* alpha-Al₂O₃, defect pair of a Hf dopant on an Al site and an Al monovacancy, charge +1, spin 3/2, about C1 symmetry, nucleus: O with 4 Al at 1.88 to 2.05 Å, 5.12 Å from the atom with the most spin: HSE06 hybrid DFT (remark: the ground state is unsure) principal ¹⁷O hyperfine value (smallest in size) 0.62 MHz, principal ¹⁷O hyperfine value (middle in size) 0.69 MHz, principal ¹⁷O hyperfine value (largest in size) -33.3 MHz, core-polarization part of the isotropic ¹⁷O hyperfine coupling 9.41 MHz